- ordered HgSe0.75Te0.25 [#160], +2% biaxial strain in the (0001) plane, other dimensions held: CHGNet 0.3.0 (machine-learned potential) strain energy 5.348 meV atom⁻¹, mean in-plane stress σ_∥ (positive = tensile) 1.474 GPa
- CuAu-ordered GaP0.5As0.5, -1% biaxial strain in the (001) plane: DFT-LDA strain energy 1.776 meV atom⁻¹, mean in-plane stress σ_∥ (positive = tensile) -1.376 GPa
- ordered Ge0.5Sn0.25Si0.25O2 [#47], -1% uniaxial strain along [001]: MACE-MPA-0 (machine-learned potential) strain energy 1.214 meV atom⁻¹, applied uniaxial stress (σ > 0 for tension) -3.944 GPa
- IrBiS [P213], -3.6% uniaxial strain along [001], other dimensions held: r2SCAN+D3(BJ)+SOC strain energy 23.55 meV atom⁻¹, applied uniaxial stress (σ > 0 for tension) -11.17 GPa